| Compound | Space group | System | Theory | Remark | Result |
|---|---|---|---|---|---|
| rhombohedral bismuth(III) telluride | R-3m | K incorporated on the Bi sublattice | r²SCAN+rVV10 with HSE06 band edges | a further charge may be stable; this method missed its lab check | highest thermodynamically stable charge state 0.00 e; lowest charge state that is stable -2 e |
| cubic ordered ZnSe0.25S0.75 | P-43m | interstitial N atom, alloy with an ordered atomic arrangement | hybrid DFT (HSE06) | a lower state may be missing; this method missed its lab check | highest thermodynamically stable charge state 1 e; lowest charge state that is stable -1 e |
| cubic ordered Mg0.125Zn0.875Se | F-43m | In incorporated on the Zn sublattice, chemically ordered alloy, 4b site, 4 Se neighbors, mean bond length 2.47 Å | hybrid DFT (HSE06) | a further charge may be stable; this method missed its lab check | highest thermodynamically stable charge state 1 e; lowest charge state that is stable 0.00 e |
| anatase (titania) | - | In incorporated on the Ti sublattice | r²SCAN with HSE06 band edges | this method missed its lab check | highest thermodynamically stable charge state 3 e; lowest charge state that is stable -1 e |
| Al8SbAs7 | F-43m | interstitial Pd, an ordered alloy | DD-RSH-CAM | a lower state may be missing; this method missed its lab check | highest thermodynamically stable charge state 1 e; lowest charge state that is stable 0.00 e |
| orthorhombic ordered Mg0.5Zn0.5O | Pmc21 | Al incorporated on the Mg sublattice, alloy with an ordered atomic arrangement | r²SCAN with HSE06 band edges | a further charge may be stable; this method missed its lab check | highest thermodynamically stable charge state 1 e; lowest charge state that is stable 0.00 e |
| rhombohedral bismuth triselenide | - | interstitial Mg atom | r²SCAN+rVV10 with HSE06 band edges | a further charge may be stable; a lower state may be missing; this method missed its lab check | highest thermodynamically stable charge state 2 e; lowest charge state that is stable 0.00 e |
| rhombohedral lanthanum aluminum oxide | R-3c | interstitial Cl atom | r²SCAN with HSE06 band edges | a lower state may be missing; a charge may not be stable; a further charge may be stable; the carriers may be the host's own | highest thermodynamically stable charge state 3 e |
| Al2SbAs | P-4m2 | interstitial Si, an ordered alloy | DD-RSH-CAM | a further charge may be stable; a lower state may be missing; this method missed its lab check | highest thermodynamically stable charge state 2 e; lowest charge state that is stable 0.00 e |
| 1T-hafnium disulphide | P-3m1 | vanadium incorporated on the Hf sublattice | DD-RSH-CAM | this method missed its lab check | highest thermodynamically stable charge state 0.00 e |
| cubic ordered Mg0.75Cd0.25Te | P-43m | interstitial Cl atom, alloy with an ordered atomic arrangement | r²SCAN+rVV10 with HSE06 band edges | a lower state may be missing; a further charge may be stable; the guest may have taken a host atom's site | highest thermodynamically stable charge state 1 e |
| stibnite Sb2S3 | Pnma | Be on Sb's site, on the 4c site with 6 S neighbours at a mean 2.84 Å | r²SCAN+rVV10 with HSE06 band edges | this method missed its lab check | highest thermodynamically stable charge state 1 e; lowest charge state that is stable -1 e |